Calculated properties

[GGA-PBEsol] ZnAg3 (P63/mmc): cell volume per atom = 15.9 Å3/atom
[optB86b-vdW] α-quartz GeO2 (P3221), (0001) surface, 5.8 Å film: electron affinity (EA) = 6.45 eV
[vdW-DF-cx] ordered BiSbSe0.5Te2.5 (Pm, no. 6), ultrathin sheet, 1-layer (remark: doubtful): electron affinity (EA) = 4.49 eV
[RPBE] CdTe, copper-on-cadmium substitution (Cu_{Cd}), 1 of 16 replaced (remark: doubtful: it includes the strain energy of another functional's geometry): substitution energy E_sub = 1.60 eV
[GGA-PBEsol] MoC (P63/mmc, no. 194): calculated band-gap energy = 0.00 eV [experimental value: MoC (phase not stated): band gap 0 eV (a metal, no gap)]
[GGA-PBE] Na3Ag2F5 (Immm, no. 71): electron effective mass m* = 0.50 m_0
[LDA] MnNiCl2I2 (Cm, no. 8): largest local magnetic moment (spin contribution) = 4.425 μB
[MACE-MPA-0 (machine-learned potential)] ZrGa2 (Cmmm), (010) surface, 19.5 Å film: γ_surf = 1.30 J/m²
[GGA-PBE] VPt3 (Pm-3m), (111) surface, 9.1 Å film: γ_surf = 1.70 J/m²
[rev-vdW-DF2] PbSnBr4 (C2/m, no. 12), ultrathin sheet, 1-layer: calculated band-gap energy = 2.27 eV
[r2SCAN+rVV10] LaNiZn (P-62m, no. 189): electronic DOS in a window of about ±0.2 eV centered on the Fermi energy = 0.693 states/eV per atom
[LDA] CaBGeP, (100) film, about 8 Å thick (on the ordered crystal's own axes), with Zr for the outermost Ge: calculated band-gap energy = 0.28 eV